Simulation summary

At the r2SCAN+U+rVV10 level, RbCoVCl6 (space group C2) shows a net magnetic moment μ of 0.11 Bohr magnetons per atom.